Computed values

- BaBr2F in C2/m, monoclinic: r2SCAN+rVV10 mean refractive index change per unit pressure 31.04 10⁻³ per GPa, highest photoelastic stress coefficient 67.34 per TPa, maximum acousto-optic figure of merit M2 for longitudinal waves 143.7 10⁻¹⁵ s³/kg, largest Brillouin scattering figure of merit n⁷p²/ρv 2299 10⁻⁹ m² s/kg
- KLi2AlF6 in Imm2: r2SCAN clamped-ion dielectric permittivity ε(∞) 1.85
- Rb2KAs in Fm-3m: HSE06 calculated direct band gap 1.27 eV
- In8PdLa2 in P4/mmm, tetragonal: r2SCAN mean atomic volume 26 Å³ per atom